According to PBE, EuAl2Ga2 [I4/mmm, #139] (remark: doubtful: the cell and its end members may not have kept one structure) has an alloy formation enthalpy from the I4/mmm parent compounds EuGa4 and EuAl4 of -58.73 meV/atom.